Calculated properties

r²SCAN run on Mg3CdZn2O6 (P3m1) finished: formation energy = -2.14 eV/atom
LDA run on MgCdSn2O4 (P4mm) finished: formation energy = -1.69 eV/atom
r²SCAN run on InGaAs2 (P3m1) finished: formation energy = -0.38 eV/atom
GGA-PBE run on CoNi2RhAl4 (Fmm2) (remark: doubtful: it includes the strain energy of another functional's geometry) finished: formation energy = -0.70 eV/atom
rev-vdW-DF2 run on TaNbW2S8 (P-6m2) finished: formation energy = -1.07 eV/atom
PET-MAD-S 1.6 (machine-learned potential) run on HfTa2Nb4N7 (Cm) finished: formation energy = -1.28 eV/atom
LDA run on HfAlB4 (Pmmm) finished: formation energy = -0.50 eV/atom
rev-vdW-DF2 run on PtGeO2 (P4mm) finished: formation energy = -0.55 eV/atom